Calculated properties

With HSE06, we obtain for the (Si_Hf–Ga_Hf) defect complex in ordered Hf₀.₅Zr₀.₅O₂ [No. 7] (polar orthorhombic phase, Hf and Zr in alternate (001) planes, charge 0, spin 1/2, about C1 symmetry, nucleus: O with 1 Si at 1.91 Å, 1 Hf at 2.10 Å, 1 O at 2.17 Å and 1 Zr at 2.23 Å, 2.17 Å from the atom with the most spin) (remark: a lower, rearranged state exists) a principal component of A(¹⁷O) with the smallest absolute value of -16.9 MHz, a principal component of A(¹⁷O) with the second-largest magnitude of -17.8 MHz, a principal component of A(¹⁷O) with the largest absolute value of -153 MHz and a core-polarization contribution to the ¹⁷O isotropic hyperfine coupling constant of 38.5 MHz.